{"formula": "La-Pt-Pd compound La3PtPd8", "sg": "No. 166", "xc": "TM", "cell volume per atom [Å3/atom]": 18.9}